First-principles data

| Formula | Symmetry | System | Functional | Result |
|---|---|---|---|---|
| Tl4As2O7 | P-3m1, no. 164 | (0001) facet | r2SCAN+rVV10 | ionization energy 5.8 eV |
| Cu2ZrSe2S | C2/m, no. 12 | - | r2SCAN's bands fitted to HSE06's (with spin-orbit coupling) | band gap of the bands used, in HSE06 with spin-orbit coupling 1.15 eV |